First-principles data

At the r²SCAN+rVV10 level, tetragonal ordered Sc0.5In0.5N [I4_1/amd] shows a calculated band-gap energy of 1.87 eV.

Experiment gives BaO (phase not stated) a band gap of 3.98 eV (2 K, direct, at X). According to SCAN+rVV10, BaO [P63/mmc] has a calculated band-gap energy of 2.35 eV.